First-principles data

When Cr incorporated on the Mg sublattice in periclase (magnesium monoxide) (charge 0, spin 2, about D4h symmetry) is calculated with PBEsol on HSE06 geometries, the net spin on all the Cr atoms is 3.57 electrons, the net spin on all the Mg atoms is 0.07 electrons and the net spin on all the O atoms is 0.37 electrons.
We ran PBEsol on HSE06 geometries on Cr incorporated on the La sublattice in hexagonal lanthanum sesquioxide (charge 0, spin 3/2, about Cs symmetry) and found that its net spin on all the Cr atoms is 2.66 electrons, its net spin on all the La atoms is 0.08 electrons and its net spin on all the O atoms is 0.26 electrons.